First-principles data

Formula; Space group; Case; Functional; Result; experimental value
YNiIn2; Cmcm, #63; -; r²SCAN; "density 7.61 g/cm³; energy above competing phases -23 meV/atom; cohesive energy 3.93 eV/atom; states at Fermi level 0.41 per eV per atom"; -
Gd5Ni2Bi; I4/mcm; -; r²SCAN; "density 8.89 g/cm³; energy above competing phases 29 meV/atom; cohesive energy 4.41 eV/atom; states at Fermi level 0.93 per eV per atom"; -
Ca5Zn6; Cmmm, #65; -; r²SCAN; "density 3.59 g/cm³; energy above competing phases 13 meV/atom; cohesive energy 2.01 eV/atom; states at Fermi level 0.78 per eV per atom"; -
Ca7ZnV8O16; C2/m, #12; -; HSE06; "density 4.62 g/cm³; energy above competing phases 70 meV/atom"; -
BaBi2; P2_1/m, #11; -; r²SCAN+rVV10; "density 8.20 g/cm³; energy above competing phases -19 meV/atom; cohesive energy 3.24 eV/atom; states at Fermi level 0.12 per eV per atom"; -
ScBr3; P6_3/mmc, #194; -; r²SCAN+rVV10; "density 3.40 g/cm³; energy above competing phases 129 meV/atom; cohesive energy 3.99 eV/atom"; ScBr3 (R-3): density = 3.914 g/cm³, cohesive energy = 3.68 eV per atom (heats of formation)
K16GeSi7Se8S16; Cm, #8; -; r²SCAN+rVV10; "density 2.52 g/cm³; energy above competing phases 10 meV/atom; cohesive energy 3.79 eV/atom"; -
HfBe2; P6/mmm, #191; -; r²SCAN; "density 8.33 g/cm³; energy above competing phases 3 meV/atom; cohesive energy 4.85 eV/atom; states at Fermi level 0.49 per eV per atom"; density = 8.322 g/cm³ (X-ray density)
ZnCN2; I-42d, #122; -; r²SCAN+rVV10; "density 3.42 g/cm³; energy above competing phases -121 meV/atom; cohesive energy 4.91 eV/atom"; -
Cu2GaAlTe4; I-4, #82; -; r²SCAN+rVV10; "density 5.65 g/cm³; energy above competing phases 1 meV/atom; cohesive energy 3.49 eV/atom"; -
CrPt2; P4/mmm, #123; -; r²SCAN; "density 16.72 g/cm³; energy above competing phases 14 meV/atom; cohesive energy 5.35 eV/atom; states at Fermi level 0.95 per eV per atom"; -
Sb2O5; C2/c, #15; no spin; r²SCAN; "density 6.65 g/cm³; cohesive energy 4.17 eV/atom"; Sb2O5 (C2/c): density = 6.7 g/cm³, cohesive energy = 4.2 eV per atom